{"compound": "the gas-phase dissociative ionization e⁻ + NClBr2 → NClBr + Br⁺ + 2 e⁻", "method": "ωB97M-V//ωB97X-D3(BJ)", "remark": "not checked against measurements", "thermochemical reaction threshold ΔE(0 K) [eV]": 12.74}
{"compound": "Ga2O3 (amorphous)", "system": "Ga atom (bonded to 4 O at 1.85 to 1.88 Å), defect-free quenched configuration #2", "method": "r2SCAN", "remark": "such values missed their lab check; a learned potential made the glass", "⁷¹Ga NMR quadrupolar coupling parameter C_Q [MHz]": -11.5, "quadrupole asymmetry parameter η": 0.61}
{"compound": "low-density a-InGaZnO4 model with ρ = 5.53 g·cm⁻³", "system": "Ga atom (bonded to 4 O; 2.46 Å from the defect) at interstitial H (charge +1; as a hydroxyl; nearest metals Ga at 2.5 Å, In at 2.7 Å, In at 2.7 Å, In at 2.8 Å and Zn at 3.1 Å)", "method": "r2SCAN", "remark": "such values missed their lab check; a learned potential made the glass", "⁷¹Ga NMR quadrupolar coupling parameter C_Q [MHz]": 13.2, "quadrupole asymmetry parameter η": 0.22}
{"compound": "H-terminated Si(001)-(2×1) stepped surface whose SB step edges are not rebonded", "system": "reaction H* + H* → H2(g) (recombinative desorption) at two neighbouring atoms of a step's edge (Si-H and Si-H), in-plane supercell area 4.73 nm²", "method": "HSE06-D3(BJ)//r2SCAN+rVV10", "remark": "not checked against measurements", "E_rxn to fully separated products [eV]": 2.32}
{"compound": "2H-MoTe2", "space_group": "P63/mmc", "system": "interstitial Si", "method": "HSE06", "nearest-neighbour distance d_NN of Si (neighbour: Mo), charge 0 [angstrom]": 2.34}
{"compound": "zinc-blende Si0.5Ge0.5", "system": "vacant silicon site, an ordered alloy, charge -1, spin 3/2, about Td symmetry, nucleus: Si with 4 Ge at 2.40 to 2.41 Å, 4.76 Å from the atom with the most spin, mean of 12 alike", "method": "HSE06", "remark": "the isotropic part lacks core polarization", "isotropic HFCC of ²⁹Si [MHz]": 1.00, "²⁹Si anisotropic hyperfine parameter b (with A∥ = a + 2b) [MHz]": -0.10}
{"compound": "gas-phase dissociative electron attachment e⁻ + n-C4H10 → CH3CHCH2CH3⁻ + H", "system": "parent molecule: butane", "method": "CCSD(T)//ωB97X-D3(BJ)", "remark": "not checked against measurements", "thermochemical reaction threshold ΔE(0 K) [eV]": 4.29}
{"compound": "bare TiN(100)", "system": "WF6 adsorbed on a full inhibitor layer of butanethiol (bound by BuSH → C4H9S* + ½ H2; 5.6 per nm²), less one molecule per cell,, 1.78 nm² cell, gas at 10 Pa", "method": "transition-state theory on rev-vdW-DF2//r2SCAN+rVV10", "remark": "not checked against measurements; it binds more strongly between the inhibitors; the reference layer relaxed to a lower form; with estimated vibrations", "log10 of the equilibrium fractional coverage by the intact molecule at 400 °C, ignoring reactions": -8.9}
{"compound": "the reaction MoCp(CO)2(NO)(g) + 4/9 (CH3)2NNH2(g) → Mo(s) + 5/6 CpH(g) + 4/9 CH3NCH2(g) + 3/2 CO2(g) + 4/3 HCN(g) + 1/18 N2(g)", "method": "optB88-vdW//rev-vdW-DF2", "remark": "this method missed its lab check, putting depositions too far uphill", "ZPE-uncorrected reaction energy (electronic energies only) [eV]": 0.43, "reaction free energy ΔG(T = 200 °C, p_i = 1 bar for each gas) [eV]": -1.60, "reaction free energy ΔG(T = 300 °C, p_i = 1 bar for each gas) [eV]": -1.99, "reaction free energy ΔG(T = 400 °C, p_i = 1 bar for each gas) [eV]": -2.37}
{"compound": "protonolysis reaction BCl3(g) + (CH3)2NNH2(g) → BCl2NHN(CH3)2(g) + HCl(g)", "method": "ωB97X-D3(BJ)", "reaction entropy change ΔS at 298 K and a pressure of 1 bar [J/(mol K)]": -20.9, "ΣZPE(products) − ΣZPE(reactants) [kJ mol⁻¹]": -9.3}
{"compound": "Cu2O(100) with 5.6 bridging OH per nm² (a model of copper's native oxide)", "system": "reaction Ru(cymene)(chd) → C16H21Ru* + H* (by C-H scission; Ru(cymene)(chd) = (1,3-cyclohexadiene)(p-cymene)ruthenium), 1.43 nm² cell", "method": "r2SCAN+rVV10", "remark": "this method missed its lab check on barriers; a lower path may exist; crowded by its periodic images", "activation energy from the adsorbed state [eV]": 1.56}
{"compound": "tetragonal (P42/nmc) ZrO2 with V on 12.5% of the cation sites and N on 6.25% of the anion sites", "system": "stress-free, one quasi-random Zr28V4O60N4 cell", "method": "LDA", "remark": "not checked against measurements; the tetragonal cell is distorted, and is tetragonal only on average", "mean optical dielectric constant": 6.07}